Task: estimate the HSE06 result for O4SbSc in Cmmm.
Answer: volume 11.8 Å³/atom

Task: estimate the MACE-MPA-0 (machine-learned potential) result for Bi4S5Te in Pmn2_1 (remark: doubtful: it includes the strain energy of another functional's geometry).
Answer: energy of mixing from Bi2S3 and Bi2Te3 in the Pnma structure 29.02 meV/atom

Q: What does PET-OMat-S (machine-learned potential) give for a neutral Se interstitial in Sc6BSe5 in C2/m (36-atom cell, from the pure elements)?
A: The formation energy is 2.24 eV.

Q: What does r²SCAN-L give for a neutral molybdenum-on-copper antisite defect (MoCu) in CuMoNi in P-6m2 (pure-element reservoirs, 36-atom supercell) (remark: doubtful: it includes the strain energy of another functional's geometry)?
A: The formation energy is 1.50 eV.

Task: estimate the PBEsol result for nickel-site tantalum (TaNi) in Ba3NiO4 in R-3c (1/4 substitution).
Answer: net spin moment of the cell 5 μB and largest spin moment on one atom 1.132 μB

Task: estimate the HSE06 result for the neutral tantalum self-interstitial (Ta(i)) in LuO4Ta in P2_1/c (48-atom supercell).
Answer: largest shift of a host atom 0.513 Å

Q: What does HSE06 give for O5Ti4 in I4/m?
A: The density of states within about 0.4 eV of the Fermi level is 0.321 states/eV per atom.

Q: What does PBEsol give for Hf5TaRu6 in Immm?
A: The density of states within about 0.4 eV of the Fermi level is 0.469 states/eV per atom.

Q: What does r²SCAN+SOC give for the (010) surface of As3CuGe2 in Imm2 (film thickness 11.8 Å)?
A: The density of states within about 0.2 eV of the Fermi level is 0.172 states/eV per atom.

Q: What does PBEsol give for Cd3Hg2Te5 in Cm?
A: The theoretical gap between filled and empty levels is 0.000 eV.

Q: What does PBEsol give for CaSe4Sr3 in Pm-3m?
A: The theoretical widest gap near the Fermi level is 2.028 eV and the theoretical gap between filled and empty levels is 2.028 eV.

Task: estimate the HSE06 result for a (11-20) film of PdSnSe2 (about 8 Å thick (on the ordered crystal's own axes), with Pb for the outermost Sn).
Answer: density of states within about 0.2 eV of the Fermi level 0.415 states/eV per atom